DFT results

formula  space group  system  theory  remark  result
Ba$_{2}$PtIn  Cm  -  r2SCAN+rVV10  -  field gradient Vzz (Pt) 28.2 ×10²¹ V/m²; field gradient's asymmetry (Pt) 0.81
Li$_{2}$IrO$_{3}$  P$\bar{1}$  -  DFT (r2SCAN)  -  hole mass (at 14° from [1−10]) 1.9 m_e; hole mass (at 21° from the normal to the ab plane) 4.2 m_e; hole mass (at 12° from [111]) 10 m_e
Y$_{5}$AgGa$_{2}$  I4/mcm  -  DFT (r2SCAN)  -  resistivity times mean free path along worst axis 62.5 ×10⁻¹⁶ Ω m²
CdGa$_{4}$As$_{4}$Se  R3m  -  r2SCAN + SOC  The undoped crystal's own electrons and holes change the coefficient by 10 μV/K or more up to 10¹⁸ per cm³ at 900 K, and the second set's often at heavier doping and lower temperature too. Those values hang on the gap, and on giving electrons and holes the same relaxation time. r2SCAN usually makes a gap too narrow. HSE06 gives these bands a gap of 1.04 eV  undoped carriers of each sign (300 K) 5.5e+12 per cm³
AlV$_{3}$O$_{9}$  C2/c  Mo$_\text{V}$ center, on the 8f position with (x, y, z) = (0.12, 0.1, 0.18)  r2SCAN with HSE06 band edges  -  transition level above valence band (+1/0) 3.07 eV; transition level below conduction band (+1/0) 0.83 eV
WMo$_{2}$Te$_{6}$  P3m1  conduction electrons  HSE06 + SOC  -  highest power factor over relaxation time (300 K) 19 ×10¹⁰ W/(m K² s); highest power factor over relaxation time (600 K) 43 ×10¹⁰ W/(m K² s); highest power factor over relaxation time (900 K) 63 ×10¹⁰ W/(m K² s)
Zn(0001)/TaN-terminated Ta$_{2}$N($\bar{1}$2$\bar{1}$1) (ε-Fe2N type) interface  -  -  r2SCAN+rVV10  -  work of adhesion (at most twice the metal's surface energy) 1.41 J/m²
C$_{16}$H$_{11}$NO  P$\bar{1}$  -  r2SCAN+rVV10 shifted to the HSE06 gap  -  Abbe number 5.2
Y$_{3}$NiAu  C2/m  -  DFT (r2SCAN)  -  quadrupole coupling size (Au) 131 MHz; highest NQR line (Au) 68.4 MHz
NaBr$_{2}$Cl$_{6}$  C2/c  -  hybrid DFT (HSE06)  -  calculated band gap 0.67 eV
ZnSe  R3m  -  r2SCAN + SOC  -  undoped conductivity over relaxation time (a, 900 K) 6.3e-05 ×10¹⁸ per Ω m s; undoped conductivity over relaxation time (c, 900 K) 6.8e-05 ×10¹⁸ per Ω m s
MnPt2Zn  I4/mmm  -  DFT (r2SCAN)  -  field gradient Vzz (Pt) 17.3 ×10²¹ V/m²; field gradient's asymmetry (Pt) 0.00